{"compound": "CaPd2Al", "space_group": "R-3m", "method": "r2SCAN", "absorption cross section per particle volume (C_abs/V) for a small sphere immersed in water, 400 to 700 nm [μm²/μm³]": 31, "absorption cross section per particle volume (C_abs/V) for a small sphere immersed in water, 700 to 1350 nm [μm²/μm³]": 8.0}
{"compound": "PtSc6O12", "space_group": "R-3", "method": "r2SCAN", "E_form [eV atom⁻¹]": -3.09}